First-principles data

Calculations on the reaction O-H* + MoO2Cl2 → O-MoO2Cl* + HCl at a full inhibitor layer of 3-hexyne (bound by hexyne + H* → C6H11*; 2.7 per nm²) on a-TiO2 slab with 4.1 surface OH per nm² (1.46 nm² cell) with r2SCAN+rVV10 (remark: not checked against measurements; an unconfirmed saddle; one patch of a glass that a learned potential made) yield a TS energy relative to separated reactants of -0.48 eV, a barrier height measured from the adsorbed state of 0.28 eV and a ΔETS = ETS(with inhibitor) − ETS(without inhibitor), best site on each surface of 0.39 eV.

Calculations on the reaction O-[C3H9Si]* + Ru(EtCp)2 → O-Ru(EtCp)* + [C3H9Si]EtCp (Ru(EtCp)2 = bis(ethylcyclopentadienyl)ruthenium) at a full inhibitor layer of (dimethylamino)trimethylsilane (bound by SiMe3(NMe2) + H* → SiC3H9* + C2H7N; 2.5 per nm²), less one molecule per cell, on SiO2(101) (α-cristobalite, 4.9 single SiOH/nm²) (1.63 nm² cell) with ωB97M-V//r2SCAN+rVV10 (remark: not checked against measurements; a higher saddle may lie on the way; from a constrained structure, not a true saddle) yield a TS energy relative to separated reactants of 2.92 eV and a barrier height measured from the adsorbed state of 3.85 eV.

With HSE06-D3(BJ)//r2SCAN+rVV10, we obtain for the reaction [C4H12NSi]* + Ru(tmm)(CO)3 → [C4H12NSi]Ru(tmm)(CO)2* + CO (Ru(tmm)(CO)3 = tricarbonyl(trimethylenemethane)ruthenium) at a full inhibitor layer of bis(dimethylamino)dimethylsilane (bound by SiMe2(NMe2)2 + H* → SiC4H12N* + C2H7N; 3.1 per nm²), less one molecule per cell, on a-Ta2O5 slab with 4.7 surface OH per nm² (1.27 nm² cell) (remark: not checked against measurements; an unconfirmed saddle; one patch of a glass that a learned potential made; the slab has a lower form) a TS energy relative to separated reactants of 1.53 eV and a barrier height measured from the adsorbed state of 2.08 eV.

With RPBE//r2SCAN+rVV10, we obtain for the reaction SiMe2(NMe2)2 → SiMe2(NMe2)* + NMe2* (dissociative adsorption) on pristine TiN(100) surface (1.16 nm² cell) (remark: r2SCAN+rVV10 missed its lab check on barriers; crowded by its periodic images) a transition state energy with respect to the isolated reactants of 1.64 eV and a ΔE‡_rev of 0.15 eV.

Calculations on the reaction Hf-O + H2 → Hf-H + H-O of one molecule with one Hf-O bond in glassy HfO2 (at one 2 Å bond picked as typical, with the attacked Hf bonded to 5 O, and the leaving O to 4 Hf at angles of 102°, 108° and 123° to the bond) with r2SCAN on r2SCAN+rVV10 geometries (remark: barely checked against measurements; a learned potential made the glass; other bonds change too; probably about 0.2 eV too low, to judge by coupled cluster on molecules; the search is unsure in glasses with a metal; the attacked bond doesn't fully break; a higher saddle may lie on the way) yield a transition-state energy relative to the gas-phase molecule and pristine glass of 2.10 eV.

With optB88-vdW//r2SCAN+rVV10, we obtain for the reaction [C4H10O3Si]H* + RuO4 → [C4H10O3Si]ORuO2(OH)* at a full inhibitor layer of butyltrihydroxysilane (bound by Si(nBu)(OH)3 + NH2* → SiC4H11O3* + NH3; 3.4 per nm²) on NH2/NH-terminated amorphous Si3N4 (4.3 NH2/nm², 4.3 NH/nm²) (1.16 nm² cell) (remark: not checked against measurements; its edge-sharing tetrahedra may be unusually reactive; one patch of a glass that a learned potential made; the slab has a lower form) a TS energy relative to separated reactants of 0.41 eV, a barrier height measured from the adsorbed state of 0.94 eV and a reaction energy with the products still adsorbed, referenced to the separated reactants of -1.12 eV.

Calculations on the reaction Ru(tmm)(CO)3 → Ru(tmm)(CO)2* + CO* (Ru(tmm)(CO)3 = tricarbonyl(trimethylenemethane)ruthenium) at a full inhibitor layer of butanethiol (bound by BuSH → C4H9S* + ½ H2; 5.4 per nm²), less one molecule per cell, on bare Pt(111) surface (1.67 nm² cell) with rev-vdW-DF2//r2SCAN+rVV10 (remark: not checked against measurements; a higher saddle may lie on the way; from a constrained structure, not a true saddle) yield a TS energy relative to separated reactants of 0.33 eV, a barrier height measured from the adsorbed state of 0.85 eV and a ΔETS = ETS(with inhibitor) − ETS(without inhibitor), best site on each surface of 3.33 eV.

With rev-vdW-DF2//r2SCAN+rVV10, we obtain for the reaction [C4H7O]* + Mo(cht)(CO)3 → [C4H7O]Mo(cht)(CO)2* + CO (Mo(cht)(CO)3 = tricarbonyl(cycloheptatriene)molybdenum) at a full inhibitor layer of butanal (bound by butanal → C4H7O* + ½ H2; 5.9 per nm²) on bare Mo(110) (1.54 nm² cell) (remark: not checked against measurements; from a constrained structure, not a true saddle) a TS energy relative to separated reactants of 3.66 eV and a barrier height measured from the adsorbed state of 4.12 eV.

With r2SCAN+rVV10, we obtain for the reaction Si-H + H2O → Si-OH + H2 of one molecule with one Si-H bond in amorphous Si46N32C26H28 (SiCN:H, [H] = 21 at.%) (at one 1.49 Å bond picked for a low transition state and for a low product, with the attacked Si bonded to 1 H and 3 N, and the leaving H to 1 Si) (remark: barely checked against measurements; the glass is a bond-switching model; this glass's gap and easiest reactions may be those of defects; probably about 0.2 eV too low, to judge by coupled cluster on molecules) a transition-state energy relative to the gas-phase molecule and pristine glass of 0.75 eV and a reaction barrier measured from the molecule's most stable state beside the bond of 1.45 eV.

With optB88-vdW//r2SCAN+rVV10, we obtain for the reaction [C4H9S]* + SiH2I2 → I* + [C4H9S]SiH2I* at a full inhibitor layer of butanethiol (bound by BuSH → C4H9S* + ½ H2; 6.1 per nm²) on bare Cu(111) (1.48 nm² cell) (remark: not checked against measurements; a higher saddle may lie on the way; an inhibitor lifts off the surface, over an unknown barrier; includes a rearrangement of the surface; the top may be a constrained point on the way into the layer) a TS energy relative to separated reactants of 1.92 eV.

With rev-vdW-DF2//r2SCAN+rVV10, we obtain for the reaction HfCp(NMe2)3 → C11H22HfN3* + H* (by C-H scission; HfCp(NMe2)3 = (cyclopentadienyl)tris(dimethylamido)hafnium) at a full inhibitor layer of benzenethiol (bound by PhSH → C6H5* + S* + ½ H2; 2.0 per nm²) on bare W(110) surface (1.48 nm² cell) (remark: not checked against measurements) a TS energy relative to separated reactants of -0.18 eV, a barrier height measured from the adsorbed state of 0.71 eV and a ΔETS = ETS(with inhibitor) − ETS(without inhibitor), best site on each surface of 2.49 eV.

With r2SCAN+rVV10, we obtain for the reaction O-H* + HfCl4 → O-HfCl3* + HCl at a full inhibitor layer of (dimethylamino)trimethylsilane (bound by SiMe3(NMe2) + H* → SiC3H9* + C2H7N; 2.7 per nm²) on a-Al2O3 slab with 7.2 surface OH per nm² (1.11 nm² cell) (remark: not checked against measurements; one patch of a glass that a learned potential made; the slab has a lower form) a TS energy relative to separated reactants of -0.04 eV, a barrier height measured from the adsorbed state of 0.73 eV, a ΔETS = ETS(with inhibitor) − ETS(without inhibitor), best site on each surface of 1.65 eV, a reaction energy with the products still adsorbed, referenced to the separated reactants of -0.22 eV and an energy of the separated products relative to the separated reactants of -0.18 eV.